Computed values

| Crystal | Symmetry | Case | Method | Remark | Result |
|---|---|---|---|---|---|
| HfZrO4 | Pc | La on Hf's site next to Ta on Hf's site, an ordered alloy, in its lowest form at each charge | HSE06 | the spin is unsure; the supercell may bias an open shell's anisotropy; its two charges lie on unlike sites or axes; not checked against measurements | ε(-1/-2) − E<sub>VBM</sub> at ΔV/V = -1.5% (hydrostatic) 5.190 eV; ε(-1/-2) − E<sub>VBM</sub> at ΔV/V = +1.5% (hydrostatic) 5.158 eV; thermodynamic transition level ε(-1/-2) relative to the valence band maximum under -2% biaxial strain in the (001) plane 5.036 eV; thermodynamic transition level ε(-1/-2) relative to the valence band maximum under +2% biaxial strain in the (001) plane 5.200 eV; CTL (-1/-2) referenced to the valence band edge at -1% strain, uniaxial loading along [100] 5.170 eV; CTL (-1/-2) referenced to the valence band edge at +1% strain, uniaxial loading along [100] 5.179 eV |
| MgO | - | nickel replacing magnesium (Ni<sub>Mg</sub>), minimum-energy configuration at every charge state | HSE06 | the supercell may bias an open shell's anisotropy; not checked against measurements | ε(0/-1) − E<sub>VBM</sub> at ΔV/V = -1.5% (hydrostatic) 5.563 eV; ε(0/-1) − E<sub>VBM</sub> at ΔV/V = +1.5% (hydrostatic) 5.417 eV; ε(0/-1) − E<sub>VBM</sub> at -2% (001) biaxial strain, lowest-energy orientation 5.420 eV; ε(0/-1) − E<sub>VBM</sub> at +2% (001) biaxial strain, lowest-energy orientation 5.234 eV; CTL (0/-1) from the valence band edge at -1% strain, [110] uniaxial loading, most favourable orientation 5.457 eV; CTL (0/-1) from the valence band edge at +1% strain, [110] uniaxial loading, most favourable orientation 5.389 eV |
| α-quartz GeO<sub>2</sub> | No. 152 | nitrogen–nitrogen defect pair (N<sub>O</sub>–N<sub>O</sub>), minimum-energy configuration at every charge state | HSE06 | the pair may not be bound; its two charges lie on unlike sites or axes; not checked against measurements | ε(0/-2) − E<sub>VBM</sub> at ΔV/V = -1.5% (hydrostatic) 4.310 eV; ε(0/-2) − E<sub>VBM</sub> at ΔV/V = +1.5% (hydrostatic) 4.214 eV; thermodynamic transition level ε(0/-2) relative to the valence band maximum under -2% biaxial strain in the (001) plane 4.376 eV; thermodynamic transition level ε(0/-2) relative to the valence band maximum under +2% biaxial strain in the (001) plane 4.113 eV; CTL (0/-2) from the valence band edge at -1% strain, [100] uniaxial loading, most favourable orientation 4.325 eV; CTL (0/-2) from the valence band edge at +1% strain, [100] uniaxial loading, most favourable orientation 4.271 eV |
| hexagonal La<sub>2</sub>O<sub>3</sub> | - | vacancy–yttrium defect pair (V<sub>O</sub>–Y<sub>La</sub>), minimum-energy configuration at every charge state | HSE06 | the supercell may bias an open shell's anisotropy; its two charges lie on unlike sites or axes; not checked against measurements | ε(+2/+1) − E<sub>VBM</sub> at ΔV/V = -1.5% (hydrostatic) 3.935 eV; ε(+2/+1) − E<sub>VBM</sub> at ΔV/V = +1.5% (hydrostatic) 3.937 eV; thermodynamic transition level ε(+2/+1) relative to the valence band maximum under -2% biaxial strain in the (001) plane 4.087 eV; thermodynamic transition level ε(+2/+1) relative to the valence band maximum under +2% biaxial strain in the (001) plane 3.762 eV; CTL (+2/+1) from the valence band edge at -1% strain, [100] uniaxial loading, most favourable orientation 3.913 eV; CTL (+2/+1) from the valence band edge at +1% strain, [100] uniaxial loading, most favourable orientation 3.905 eV |
| β-Si3N4 | P63/m | Hf on Si's site next to Si on N's site, in its lowest form at each charge | HSE06 | the pair may not be bound; the supercell may bias an open shell's anisotropy; not checked against measurements | ε(0/-1) − E<sub>VBM</sub> at ΔV/V = -1.5% (hydrostatic) 3.374 eV; ε(0/-1) − E<sub>VBM</sub> at ΔV/V = +1.5% (hydrostatic) 3.372 eV; thermodynamic transition level ε(0/-1) relative to the valence band maximum under -2% biaxial strain in the (001) plane 3.329 eV; thermodynamic transition level ε(0/-1) relative to the valence band maximum under +2% biaxial strain in the (001) plane 3.409 eV; CTL (0/-1) from the valence band edge at -1% strain, [100] uniaxial loading, most favourable orientation 3.352 eV; CTL (0/-1) from the valence band edge at +1% strain, [100] uniaxial loading, most favourable orientation 3.363 eV |
| 4H-SiC | No. 186 | complex of vanadium replacing silicon and aluminum replacing silicon, minimum-energy configuration at every charge state | HSE06 | the pair may not be bound; not checked against measurements | ε(-1/-2) − E<sub>VBM</sub> at ΔV/V = -1.5% (hydrostatic) 2.642 eV; ε(-1/-2) − E<sub>VBM</sub> at ΔV/V = +1.5% (hydrostatic) 2.521 eV; thermodynamic transition level ε(-1/-2) relative to the valence band maximum under -2% biaxial strain in the (001) plane 2.658 eV; thermodynamic transition level ε(-1/-2) relative to the valence band maximum under +2% biaxial strain in the (001) plane 2.333 eV; CTL (-1/-2) from the valence band edge at -1% strain, [100] uniaxial loading, most favourable orientation 2.553 eV; CTL (-1/-2) from the valence band edge at +1% strain, [100] uniaxial loading, most favourable orientation 2.518 eV |
| AlN | - | vacancy–sulfur defect pair (V<sub>N</sub>–S<sub>N</sub>), minimum-energy configuration at every charge state | HSE06 | not checked against measurements | ε(+1/0) − E<sub>VBM</sub> at ΔV/V = -1.5% (hydrostatic) 4.064 eV; ε(+1/0) − E<sub>VBM</sub> at ΔV/V = +1.5% (hydrostatic) 4.012 eV; thermodynamic transition level ε(+1/0) relative to the valence band maximum under -2% biaxial strain in the (001) plane 4.209 eV; thermodynamic transition level ε(+1/0) relative to the valence band maximum under +2% biaxial strain in the (001) plane 3.818 eV; CTL (+1/0) from the valence band edge at -1% strain, [100] uniaxial loading, most favourable orientation 4.065 eV; CTL (+1/0) from the valence band edge at +1% strain, [100] uniaxial loading, most favourable orientation 3.985 eV |
| zinc-blende GaP | F-43m | N on P's site next to Si on Ga's site, in its lowest form at each charge | HSE06 | the pair may not be bound; not checked against measurements | ε(+1/0) − E<sub>VBM</sub> at ΔV/V = -1.5% (hydrostatic) 1.761 eV; ε(+1/0) − E<sub>VBM</sub> at ΔV/V = +1.5% (hydrostatic) 1.736 eV; ε(+1/0) − E<sub>VBM</sub> at -2% (001) biaxial strain, lowest-energy orientation 1.653 eV; ε(+1/0) − E<sub>VBM</sub> at +2% (001) biaxial strain, lowest-energy orientation 1.569 eV; CTL (+1/0) from the valence band edge at -1% strain, [110] uniaxial loading, most favourable orientation 1.694 eV |
| cubic Sc<sub>2</sub>O<sub>3</sub> | - | magnesium–magnesium defect pair (Mg<sub>Sc</sub>–Mg<sub>Sc</sub>), minimum-energy configuration at every charge state | HSE06 | the pair may not be bound; not checked against measurements | ε(0/-2) − E<sub>VBM</sub> at ΔV/V = -1.5% (hydrostatic) 1.383 eV; ε(0/-2) − E<sub>VBM</sub> at ΔV/V = +1.5% (hydrostatic) 1.358 eV; ε(0/-2) − E<sub>VBM</sub> at -2% (001) biaxial strain, lowest-energy orientation 1.428 eV; ε(0/-2) − E<sub>VBM</sub> at +2% (001) biaxial strain, lowest-energy orientation 1.318 eV; CTL (0/-2) from the valence band edge at -1% strain, [110] uniaxial loading, most favourable orientation 1.399 eV; CTL (0/-2) from the valence band edge at +1% strain, [110] uniaxial loading, most favourable orientation 1.360 eV |
| zinc-blende ZnS | F-43m | Au on Zn's site, in its lowest form at each charge | HSE06 | not checked against measurements | ε(0/-1) − E<sub>VBM</sub> at ΔV/V = -1.5% (hydrostatic) 1.011 eV; ε(0/-1) − E<sub>VBM</sub> at ΔV/V = +1.5% (hydrostatic) 1.007 eV; ε(0/-1) − E<sub>VBM</sub> at -2% (001) biaxial strain, lowest-energy orientation 1.012 eV; ε(0/-1) − E<sub>VBM</sub> at +2% (001) biaxial strain, lowest-energy orientation 1.025 eV; CTL (0/-1) from the valence band edge at -1% strain, [110] uniaxial loading, most favourable orientation 0.990 eV; CTL (0/-1) from the valence band edge at +1% strain, [110] uniaxial loading, most favourable orientation 1.019 eV |
| cubic CaF<sub>2</sub> | - | vacancy–yttrium defect pair (V<sub>F</sub>–Y<sub>Ca</sub>), minimum-energy configuration at every charge state | HSE06 | the supercell may bias an open shell's anisotropy; not checked against measurements | ε(0/-1) − E<sub>VBM</sub> at ΔV/V = -1.5% (hydrostatic) 9.148 eV; ε(0/-1) − E<sub>VBM</sub> at ΔV/V = +1.5% (hydrostatic) 9.044 eV; ε(0/-1) − E<sub>VBM</sub> at -2% (001) biaxial strain, lowest-energy orientation 9.123 eV; ε(0/-1) − E<sub>VBM</sub> at +2% (001) biaxial strain, lowest-energy orientation 8.870 eV; CTL (0/-1) from the valence band edge at -1% strain, [110] uniaxial loading, most favourable orientation 9.101 eV; CTL (0/-1) from the valence band edge at +1% strain, [110] uniaxial loading, most favourable orientation 9.069 eV |
| Ge | - | antimony–phosphorus defect pair (Sb<sub>Ge</sub>–P<sub>Ge</sub>), minimum-energy configuration at every charge state | HSE06 | the pair may not be bound | ε(+2/0) − E<sub>VBM</sub> at ΔV/V = -1.5% (hydrostatic) 0.381 eV; ε(+2/0) − E<sub>VBM</sub> at ΔV/V = +1.5% (hydrostatic) 0.395 eV; ε(+2/0) − E<sub>VBM</sub> at -2% (001) biaxial strain, lowest-energy orientation 0.267 eV; ε(+2/0) − E<sub>VBM</sub> at +2% (001) biaxial strain, lowest-energy orientation 0.214 eV; CTL (+2/0) from the valence band edge at -1% strain, [110] uniaxial loading, most favourable orientation 0.302 eV; CTL (+2/0) from the valence band edge at +1% strain, [110] uniaxial loading, most favourable orientation 0.332 eV |